First-principles data

Te at infinite dilution in hcp magnesium [P6$_3$/mmc, #194] was studied in DFT (r2SCAN), where its solution energy of Te on the Mg site equals -0.34 eV, its E$_{sol}$(Te_Mg) at the solubility limit equals 1.78 eV and its Te_Mg defect relaxation volume ΔV$_{rel}$ equals 6.5 Å3.